Computed values

We ran LDA+SOC on Mn5Ga6 [Immm] and found that its net moment is 1.11 μB/atom.
When the Hf_{In}⁰ defect in HfPd₂In [P4/mmm] (32-atom simulation cell) is calculated with DFT-PBEsol, the density of states within about 0.4 eV of the Fermi level is 0.510 states/eV per atom.
We ran SOGGA on a (010) slab of InAuNiSn [C2/m] (slab thickness = 10.3 Å) and found that its density of states within about 0.2 eV of the Fermi level is 0.534 states/eV per atom.
When the Sb_{Te} defect in MnTe (manganese telluride) [I-4m2] (substitution level 1/16) is calculated with LDA+U (remark: doubtful), the net spin moment of the cell is 0.152 μB and the largest spin moment on one atom is 4.433 μB.
We ran DFT (r2SCAN) on the Si_{In} defect (site 1 of 2) in MgIn₂HfO₆ [R3] (substitution level 1/8) and found that its lattice constant a is 5.355 Å, its lattice constant c is 14.38 Å, its mean distance from the doped site to its 6 nearest neighbours is 1.867 Å and its change in volume per atom is -1.466 %.
When the V_{P}⁰ defect (next to 1 As and 3 Ga) in Ga₃P₂As [C2/m] (relative to the pure elements, supercell of 36 atoms) is calculated with PBEsol+D3 (remark: doubtful: it includes the strain energy of another functional's geometry), the defect formation energy is 2.32 eV.
When ZrTi2SnSe8 [C2/m] is calculated with HSE12s, the calculated band gap is 0.00 eV.
We ran TM on Pb5SnS3Se3 [P3m1] and found that its calculated widest gap near the Fermi level is 0.250 eV and its calculated gap between filled and empty levels is 0.250 eV.
We ran SevenNet-0 (machine-learned potential) on the Co_{Cu} defect in Ti₄CuGaN₂ [P-6m2] (substitution level 1/4) and found that its substitution energy is 0.16 eV.
When Nb2NiPt [C2/m] is calculated with SG4, the density of states within about 0.4 eV of the Fermi level is 0.938 states/eV per atom.
When TiNb₃Al₁₂ [Im-3m] is calculated with hybrid DFT (HSE06), the density of states within about 0.4 eV of the Fermi level is 0.418 states/eV per atom.
When Sn₂CdS₃ [I4/mmm] is calculated with r2SCAN+SOC, the calculated band gap is 0.00 eV.